First-principles data

Sr<sub>2</sub>AuO<sub>2</sub>Br (#166) | PBEsol (remark: without LO-TO splitting) | highest optical phonon frequency at Γ: 595 cm-1